RuCo3GeSi3 (R3) was studied in r²SCAN (remark: doubtful: it includes the strain energy of another functional's geometry), where its energy of formation equals -0.39 eV per atom.

Within r²SCAN, Al₂CoIn (Cmcm, no. 63) is found to have an energy of formation of -0.16 eV per atom.

Within r²SCAN+D4, HNaSe (P4/nmm, no. 129) is found to have an energy of formation of -0.68 eV per atom. Measurements on HNaSe (phase not stated) find a formation enthalpy of -27.8 kcal/mol (298 K).

AlNaS₂ (P3̄m1, no. 164) was studied in HSE06, where its energy of formation equals -1.29 eV per atom.

Cu₃Pt₂ (I4/mmm, no. 139) was studied in SevenNet-0 (machine-learned potential), where its energy of formation equals -0.14 eV per atom.

Ag₄Cu₅ (I4/mmm, no. 139) was studied in LDA (remark: doubtful: it includes the strain energy of another functional's geometry), where its energy of formation equals 0.07 eV per atom.

Within PBEsol, CsF₆GeNa (P312, no. 149) is found to have an energy of formation of -2.76 eV per atom.

Within r²SCAN+rVV10, Fe2Te3O12 (P21/c) (remark: not the ground state) is found to have an energy of formation of -1.03 eV per atom.

Within PBEsol, NV₂ (I4₁/amd, no. 141) is found to have an energy of formation of -0.96 eV per atom. When NV2 (P-31m) is measured, the formation enthalpy is -264.5 kJ/mol (298 K).

CoCu₃Mn₂Pt₂ (Amm2, no. 38) was studied in r²SCAN, where its energy of formation equals -0.25 eV per atom.

Ge₂MoSi₄Ti₂ (C222, no. 21) was studied in HSE06 (remark: doubtful: it includes the strain energy of another functional's geometry), where its energy of formation equals -0.47 eV per atom.

Within optB88-vdW, Au₄Mg₃ (Immm, no. 71) (remark: doubtful: it includes the strain energy of another functional's geometry) is found to have an energy of formation of -0.60 eV per atom.

Within AM05, Ga₃LaZn (I4̄m2, no. 119) (remark: doubtful: it includes the strain energy of another functional's geometry) is found to have an energy of formation of -0.53 eV per atom.

Within HSE06, CuGe₃Sr (I4mm, no. 107) is found to have an energy of formation of -0.31 eV per atom.

AgBiSr₂ (Pm3̄m, no. 221) was studied in r²SCAN, where its energy of formation equals -0.65 eV per atom.

Fe₈Si (I4/mmm, no. 139) (spin-polarized, FM) was studied in OFR2 (remark: doubtful: it includes the strain energy of another functional's geometry), where its energy of formation equals 0.05 eV per atom.

Ru2FeNiAl4 (P4mm) was studied in LAK (remark: doubtful: it includes the strain energy of another functional's geometry), where its energy of formation equals -0.56 eV per atom.

Within HSE06, Au₂Co₂In₃Sb₃ (P3m1, no. 156) is found to have an energy of formation of 0.02 eV per atom.

Within LDA, Bi₂ScSe₄ (R3̄m, no. 166) (remark: doubtful: it includes the strain energy of another functional's geometry) is found to have an energy of formation of -0.75 eV per atom.

F₆HgPd (R3̄, no. 148) was studied in WC, where its energy of formation equals -1.59 eV per atom.

MnNi₂Ta (I4/mmm, no. 139) was studied in PET-OMat-S (machine-learned potential), where its energy of formation equals -0.21 eV per atom.

Within HSE06, HfNbSeTe₃ (Pm, no. 6) (remark: doubtful: it includes the strain energy of another functional's geometry) is found to have an energy of formation of -0.84 eV per atom.

B₄Mo₃V (Cmc2₁, no. 36) (Cmc21 configuration, 40% heteroatomic pairs) was studied in PBEsol, where its energy of formation equals -0.63 eV per atom.

AgCu₄In₂Ni (Pm, no. 6) was studied in PET-OMat-S (machine-learned potential), where its energy of formation equals 0.02 eV per atom.